Calculated properties

Crystal	System	Functional	Longest H bond length in the first coordination shell [Å]	Volumetric change [%]
manganite (HMnO2)	under 4 GPa	r2SCAN	1.023	-3.179